DFT results

1. Mo/β-Mo$_{2}$N(001) (single adatom, clean surface): transition-state theory on rev-vdW-DF2 (remark: the same calculation in r2SCAN+rVV10 missed its lab check on barriers; the adatom is metastable, as it's lower once it enters or rearranges the surface) single-path hopping rate in the most favorable direction at 25 °C 2.7 s⁻¹, single-path hopping rate in the most favorable direction at 100 °C 640 s⁻¹, single-path hopping rate in the most favorable direction at 250 °C 330000 s⁻¹, single-path hopping rate in the most favorable direction at 400 °C 1e+07 s⁻¹
2. a-Ga-Zn-O (cation ratio Ga:Zn = 2:1), O atom (bonded to 2 Ga and 1 Zn; 3.10 Å from the defect) at interstitial H (charge +1; as a hydroxyl; nearest metals Ga at 2.4 Å, Zn at 2.5 Å, Ga at 2.7 Å, Ga at 2.8 Å and Zn at 2.8 Å): HSE06 on r2SCAN geometries (remark: such values missed their lab check; a learned potential made the glass) electric quadrupole coupling constant C_Q of the O-17 nucleus 5.59 MHz
3. clean (010)-oriented NiSi surface (Pnma convention, b shorter than a and c), C atom (in C8H13Pt; bonded to 3 C and Pt) of reacted Pt(MeCp)Me3 (split into C8H13Pt (on Si) and CH3 (on Si)), adsorbate coverage of 0.89 per nm²: PBEsol ΔSCF on r2SCAN+rVV10 geometries (remark: not checked against measurements; the thin slab distorts; the surface is metastable, as it has a lower form; other products may be lower; a charge-transfer final state, so the main line may lie higher) core-level C 1s binding-energy shift (relative to C bonded to 3 C and Pt in gaseous Pt(MeCp)Me3, after adding the adsorbate-free surface's work function) -0.76 eV
4. gas-phase dissociative ionization e⁻ + IrMeF → IrMe + F⁺ + 2 e⁻: r2SCAN-D4//ωB97X-D3(BJ) (remark: not checked against measurements; a ground state's spin is unsure) E$_{th}$ (thermochemical, 0 K) 21.74 eV